We ran DFT-r2SCAN on C at the asymmetric 35.4° grain boundary (1 -4 1)/(-11 -4 5) (Σ27) in bcc Mo (lowest-energy decoration found, 6.33 solute atoms per nm²) (remark: not checked against measurements; the solute changed the boundary's structure) and found that its segregation energy from its most stable site in bulk Mo, mean per solute atom (negative if bound) is -2.18 eV.